Computed values

With HSE06 hybrid DFT, we obtain for Al on Si's site next to interstitial Co in diamond cubic Si (Fd-3m) (charge 0, spin 1, about C3v symmetry, nucleus: Si with 4 Si at 2.35 to 2.36 Å, 4.53 Å from the atom with the most spin, mean of 3 alike) (remark: the isotropic part lacks core polarization) a principal ²⁹Si hyperfine value (smallest in size) of -3.13 MHz, a principal ²⁹Si hyperfine value (middle in size) of -3.26 MHz and a principal ²⁹Si hyperfine value (largest in size) of -4.47 MHz.